r²SCAN+rVV10 gives Cr incorporated on the Mg sublattice (Cr_{Mg}) in Cd1 Mg3 Te4 in P-43m, cubic (alloy with an ordered atomic arrangement) a Bader charge of the Cr atom (defect charge +2) of 1.04 e, a Bader charge of the Cr atom (defect charge +1) of 1.05 e, a Bader charge of the Cr atom (defect charge 0) of 0.97 e and a Bader charge of the Cr atom (defect charge -1) of 0.70 e.